Calculations on ordered In$_{0.2}$Ga$_{0.4}$Al$_{0.4}$As (Cm) (+2% uniaxial strain along [010], other dimensions held) with DFT (PBE) yield a mean nearest-neighbour distance of 2.511 Å, a shortest center-to-vertex distance in the As coordination polyhedron of 2.480 Å and a longest As–neighbour distance in the first coordination sphere of 2.671 Å.
Calculations on Pb5STe4 (I4/mmm) (at 1.5 GPa) with PET-OMat-S (machine-learned potential) yield an atomic volume of 32.7 Å³ per atom.
With optB88-vdW, we obtain for HfZrTiN3 (P3m1) (+2.4% biaxial strain in the (0001) plane, other dimensions held) a density of electronic states g(E) within roughly 0.2 eV on either side of the Fermi level of 0.380 states/eV per atom.
Calculations on MoHfN$_{2}$ (P$\bar{6}$m2) (+1% biaxial strain in the (0001) plane) with PET-MAD-S 1.6 (machine-learned potential) yield an atomic volume of 10.8 Å³ per atom.